(110) face of bare molybdenum, ordered monolayer of the alcohol C8H18O (R-OH → RO* + ½ H2, R = octyl) by optB88-vdW on rev-vdW-DF2 geometries (remark: not checked against measurements; a small difference, which magnifies errors) → incremental reaction energy per added molecule (3.58 → 4.09 nm⁻², negative if exothermic) -2.3 eV, incremental reaction energy per added molecule (4.09 → 4.77 nm⁻², negative if exothermic) -2.3 eV
α-Al<sub>2</sub>O<sub>3</sub>(1-102), hydroxylated with 4.1 singly coordinated (terminal) OH and 4.1 bridging OH per nm², ordered monolayer of the aminosilane C8H21NSi (O-H* + R-SiMe2(NMe2) → O-SiMe2R* + HNMe2, R = butyl) by optB88-vdW on rev-vdW-DF2 geometries (remark: not checked against measurements; a small difference, which magnifies errors) → incremental reaction energy per added molecule (2.05 → 2.74 nm⁻², negative if exothermic) -0.9 eV
clean β-Ga<sub>2</sub>O<sub>3</sub> (010) surface, ordered monolayer of the thiol C8H18S (R-SH → RS* + H*, R = octyl, H* on a surface anion) by r2SCAN+rVV10 on rev-vdW-DF2 geometries (remark: not checked against measurements; the uncoated surface has a lower, rebuilt form; a small difference, which magnifies errors) → incremental reaction energy per added molecule (1.46 → 2.91 nm⁻², negative if exothermic) -2.4 eV, incremental reaction energy per added molecule (2.91 → 4.37 nm⁻², negative if exothermic) -2.0 eV
bare rutile TiO2(110), ordered monolayer of the carboxylic acid C13H26O2 (R-COOH → RCOO* + H*, R = dodecyl, H* on a surface anion) by BEEF-vdW on rev-vdW-DF2 geometries (remark: not checked against measurements; sensitive to the slab's thickness; a small difference, which magnifies errors; at one density or more, not every molecule is bonded to the surface; at one density or more, protons moved, so the layer isn't quite the equation's product) → incremental reaction energy per added molecule (3.49 → 5.23 nm⁻², negative if exothermic) -1.1 eV
(111) face of bare palladium, ordered monolayer of the thiol C12H26S (R-SH → RS* + ½ H2, R = dodecyl) by BEEF-vdW on rev-vdW-DF2 geometries (remark: not checked against measurements; r2SCAN+rVV10's magnetism here may be an artefact; a small difference, which magnifies errors) → incremental reaction energy per added molecule (3.81 → 4.36 nm⁻², negative if exothermic) -1.2 eV, incremental reaction energy per added molecule (4.36 → 5.09 nm⁻², negative if exothermic) 0.2 eV
(-111) face of bare monoclinic ZrO<sub>2</sub>, ordered monolayer of the amine C6H7N (R-NH2 → RNH2*, R = phenyl) by BEEF-vdW on rev-vdW-DF2 geometries (remark: not checked against measurements; a small difference, which magnifies errors) → incremental reaction energy per added molecule (2.25 → 4.51 nm⁻², negative if exothermic) -0.4 eV
bare monoclinic HfO2(001), ordered monolayer of the alcohol C10H5F17O (R-OH → RO* + H*, R = 1H,1H,2H,2H-perfluorodecyl, H* on a surface anion) by optB88-vdW on rev-vdW-DF2 geometries (remark: not checked against measurements; the surface may rebuild to a lower form; a small difference, which magnifies errors) → incremental reaction energy per added molecule (2.53 → 3.79 nm⁻², negative if exothermic) -2.9 eV
bare Ru(10-10), ordered monolayer of the phosphonic acid C8H19O3P (R-PO(OH)2 → RPO3H* + ½ H2, R = octyl) by r2SCAN+rVV10 on rev-vdW-DF2 geometries (remark: not checked against measurements; a small difference, which magnifies errors) → incremental reaction energy per added molecule (3.49 → 4.36 nm⁻², negative if exothermic) -3.4 eV
(111) face of bare aluminum, ordered monolayer of the carboxylic acid C7H6O2 (R-COOH → RCOO* + ½ H2, R = phenyl) by r2SCAN+rVV10 on rev-vdW-DF2 geometries (remark: not checked against measurements; a thicker slab binds a little more weakly; a small difference, which magnifies errors) → incremental reaction energy per added molecule (3.63 → 4.15 nm⁻², negative if exothermic) -2.5 eV, incremental reaction energy per added molecule (4.15 → 4.84 nm⁻², negative if exothermic) -2.4 eV
(110) face of bare tantalum, ordered monolayer of the phosphonic acid C8H19O3P (R-PO(OH)2 → RPO3* + H2, R = octyl) by BEEF-vdW on rev-vdW-DF2 geometries (remark: not checked against measurements; a small difference, which magnifies errors) → incremental reaction energy per added molecule (3.72 → 4.35 nm⁻², negative if exothermic) -3.7 eV, incremental reaction energy per added molecule (4.35 → 5.21 nm⁻², negative if exothermic) -0.6 eV
unmodified MgO (100) surface, ordered monolayer of the phosphonic acid C10H6F17O3P (R-PO(OH)2 → RPO3H* + H*, R = 1H,1H,2H,2H-perfluorodecyl, H* on a surface anion) by BEEF-vdW on rev-vdW-DF2 geometries (remark: not checked against measurements; a small difference, which magnifies errors; at one density or more, protons moved, so the layer isn't quite the equation's product; at one density or more, the molecules pull a cation off the surface, and may etch it) → incremental reaction energy per added molecule (3.25 → 3.79 nm⁻², negative if exothermic) -4.5 eV
(111) face of bare nickel, ordered monolayer of the sulfonic acid C12H26O3S (R-SO3H → RSO3* + ½ H2, R = dodecyl) by optB88-vdW on rev-vdW-DF2 geometries (remark: not checked against measurements; a small difference, which magnifies errors) → incremental reaction energy per added molecule (3.21 → 3.85 nm⁻², negative if exothermic) -2.2 eV, incremental reaction energy per added molecule (3.85 → 4.81 nm⁻², negative if exothermic) -3.0 eV
bare rutile SnO2(110), ordered monolayer of the carboxylic acid C12H25NO2 (R-COOH → RCOO* + H*, R = 11-aminoundecyl, H* on a surface anion) by r2SCAN+rVV10 on rev-vdW-DF2 geometries (remark: not checked against measurements; sensitive to the slab's thickness; a small difference, which magnifies errors) → incremental reaction energy per added molecule (2.33 → 3.11 nm⁻², negative if exothermic) -2.7 eV
(111) face of bare rhodium, ordered monolayer of the alkyne C14H26 (R-C≡CH → RCC* + ½ H2, R = dodecyl) by r2SCAN+rVV10 on rev-vdW-DF2 geometries (remark: not checked against measurements; a small difference, which magnifies errors) → incremental reaction energy per added molecule (4.02 → 4.60 nm⁻², negative if exothermic) -2.5 eV, incremental reaction energy per added molecule (4.60 → 5.36 nm⁻², negative if exothermic) -2.0 eV
bare CoSi2(111), ending in a Si-Co-Si trilayer, ordered monolayer of the amine C8H19N (R-NH2 → RNH2*, R = octyl) by rev-vdW-DF2 (remark: not checked against measurements; a small difference, which magnifies errors; at one density or more, not every molecule is bonded to the surface) → incremental reaction energy per added molecule (3.28 → 4.10 nm⁻², negative if exothermic) -1.0 eV, incremental reaction energy per added molecule (4.10 → 5.47 nm⁻², negative if exothermic) 0.4 eV
bare Pt(111), ordered monolayer of the carboxylic acid C3H6O2 (R-COOH → RCOO* + ½ H2, R = ethyl) by rev-vdW-DF2 (remark: not checked against measurements; a small difference, which magnifies errors) → incremental reaction energy per added molecule (3.75 → 4.28 nm⁻², negative if exothermic) -0.7 eV, incremental reaction energy per added molecule (4.28 → 5.00 nm⁻², negative if exothermic) -0.5 eV